Compound	Space group	Functional	Volume per atom [Å3/atom]
CuGa2GeN4	#187	PET-MAD-S 1.6 (machine-learned potential)	10.9